PbN3Cl (P2_1/m), +2.4% uniaxial strain along [001] by HISS → theoretical direct band gap 4.179 eV
HfTiS<sub>4</sub> (C2/c), in the HfZrS<sub>4</sub> lattice by r²SCAN+rVV10 → theoretical direct band gap 0.928 eV
GaAl3SbAs3 (P3m1) by HSE06 → theoretical direct band gap 0.706 eV
Ga7AlS8 (P3m1) by rVV10 → theoretical direct band gap 1.208 eV